{"compound": "thallium tin sulfide (Tl2Sn2S3)", "space_group": "C2/m", "method": "mBEEF", "remark": "doubtful: it includes the strain energy of another functional's geometry", "ΔE_f [eV/atom]": -0.4}
{"compound": "BaNi2Pb2O7", "space_group": "I4/mmm", "system": "on the lattice of BaNi2Sn2O7", "method": "r2SCAN+rVV10", "net magnetic moment μ [μB per atom]": 0.3}
{"compound": "lithium tetraiodoaluminate", "space_group": "I-4", "system": "(100)-plane biaxial strain: -0.5%", "method": "TM", "remark": "doubtful: the cell may not be fully relaxed", "atomic volume [A^3/atom]": 38}
{"compound": "SbNTe", "space_group": "P2_1/c", "method": "GW (G0W0@r2SCAN)", "calculated bandgap energy [eV]": 1.5}
{"compound": "platinum nickel selenide (PtNiSe4)", "space_group": "C2/m", "system": "using the PtNiS4 cell parameters", "method": "HISS+SOC", "calculated bandgap energy [eV]": 0.0}
{"compound": "D022 Pd3Ta", "method": "CHGNet 0.3.0 (machine-learned potential)", "wavenumber of the lowest-lying optical phonon at the Brillouin zone centre (negative if imaginary) [cm⁻¹]": 70.42}
{"compound": "TiPtPd2 intermetallic", "space_group": "P4/mmm", "method": "MACE-MPA-0 (machine-learned potential)", "ΔE_f [eV/atom]": -0.7}
{"compound": "ordered CsAcSe0.5S1.5", "space_group": "Pm", "method": "r2SCAN meta-GGA", "atomic volume [A^3/atom]": 36}
{"compound": "lead aluminum niobium oxide (Pb2AlNbO6)", "space_group": "Fm-3m", "method": "SevenNet-l3i5 (machine-learned potential)", "Poisson's ratio (Hill)": 0.299, "polycrystalline longitudinal sound velocity [km/s]": 5.718, "transverse elastic wave velocity in the polycrystal [km/s]": 3.059, "θ_D^el [K]": 438.1}
{"compound": "Ru7Pd intermetallic", "space_group": "Im-3m", "method": "LAK", "ΔE_f [eV/atom]": 0.6}
{"compound": "TaPt2 intermetallic", "space_group": "Cmcm", "system": "under uniaxial strain of +1.5% in the [100] direction", "method": "MACE-MPA-0 (machine-learned potential)", "remark": "without LO-TO splitting", "ω_max(Γ) [cm⁻¹]": 164}
{"compound": "AlB3N4", "space_group": "P-43m", "system": "under uniaxial strain of -1% in the [110] direction", "method": "GLLB-SC", "calculated direct band gap [eV]": 5.764}
{"compound": "ordered In2CS0.5Se0.5", "space_group": "I-4", "method": "PET-OMAD-S (machine-learned potential)", "wavenumber of the lowest-lying optical phonon at the Brillouin zone centre (negative if imaginary) [cm⁻¹]": 63.15}
{"compound": "SiSSe", "space_group": "I212121", "method": "PET-OMAD-S (machine-learned potential)", "VRH shear modulus G [GPa]": 18.03, "Hill Young's modulus E_H [GPa]": 43.46, "Poisson's ratio (Hill)": 0.205, "polycrystalline longitudinal sound velocity [km/s]": 3.861, "transverse elastic wave velocity in the polycrystal [km/s]": 2.351, "θ_D^el [K]": 269.5}
{"compound": "Zr2Ir3Cd2", "space_group": "R-3m", "system": "+2.4% uniaxial strain along [1-100], other dimensions held", "method": "r2SCAN meta-GGA", "wavenumber of the lowest-lying optical phonon at the Brillouin zone centre (negative if imaginary) [cm⁻¹]": 65.86}
{"compound": "BaCa3Ag2", "space_group": "P4mm", "method": "DFT (PBEsol)", "average DOS within approximately ±0.4 eV of the Fermi level [states/eV per atom]": 0.866, "maximum zone-centre vibrational frequency of the computational cell [cm⁻¹]": 178.7}